First-principles data

surface reaction HCOOH_ads → CHOH_ads + O_ads on Mo(110) with 7.1 × 10¹⁴ cm⁻² of preadsorbed CO, 1.12 nm² cell by RPBE//rev-vdW-DF2 (remark: the barrier may be far too high, as the top wasn't joined to the reactant; any barrier to entering the layer is left out; no saddle, as the path falls straight to the products; the top lies below the separated reactants or products) => top of the proposed energy profile, with the gas-phase reactant as the zero of energy -0.21 eV
MoF6* dissociation to MoF5* + F* over F-precovered (14.5 nm⁻²), Si-terminated tetragonal MoSi2(112), 1.24 nm² cell by optB88-vdW//rev-vdW-DF2 (remark: the same calculation in rev-vdW-DF2 missed its lab check on clean surfaces' barriers; the layer has a lower arrangement that the search missed; the surface itself rearranges; counts from the reactant's rearranged layer; the top may be too high, as its layer is in a higher form than the reactant's; may include a further rebuilding of the surface; any barrier to entering the layer is left out; no saddle was found on the path) => top of the proposed energy profile, with the gas-phase reactant as the zero of energy -0.70 eV
N,N'-dimethylacetamidinate detachment from adsorbed Zn(Me-amd)(C2H5) on cobalt (0001), leaving Zn(C2H5)* and Me-amd*, Me-amd: N,N'-dimethylacetamidinate by optB88-vdW//rev-vdW-DF2 (remark: the same calculation in rev-vdW-DF2 missed its lab check; no saddle, as the path falls straight to the products; a reactant or product has no intact minimum) => top of the proposed energy profile, with the gas-phase reactant as the zero of energy -2.29 eV
reaction Ir(C2H4)2(acac)* → Ir(CH3C(O)CC(CH3)O)(C2H4)2* + H* on Ir(111) precovered with 5.0 C2H5 per nm², 1.61 nm² cell, acac: acetylacetonate by optB88-vdW//rev-vdW-DF2 (remark: the same calculation in rev-vdW-DF2 missed its lab check on clean surfaces' barriers; the barrier may be far too high, as the top wasn't joined to the reactant; any barrier to entering the layer is left out; no saddle, as the path falls straight to the products) => top of the proposed energy profile, with the gas-phase reactant as the zero of energy 1.80 eV